Computed values

Formula & System & Method & Remark & Quadrupole interaction constant eQV_zz/h for zirconium-91 [MHz] \\
\hline
monoclinic zirconium oxide & F$_{\mathrm{O}}$–N$_{\mathrm{O}}$ complex, charge -1, spin 1/2, on the O site with 4 Zr at a mean 2.21 Å and the O site with 3 Zr at a mean 2.09 Å, about C1 symmetry, nucleus: Zr with 6 O at 2.10 to 2.30 Å and 1 F at 2.18 Å, with the most spin & PBEsol on HSE06 geometries & not checked against measurements & -18.5 \\